DFT results

β-Zn2V2O7 (C2/m), -1.5% biaxial strain in the (001) plane
functional: r2SCAN
ΔE vs. the undeformed cell: 2.353 meV per atom
direction-averaged in-plane stress σ_ip (positive for tension): -1.942 GPa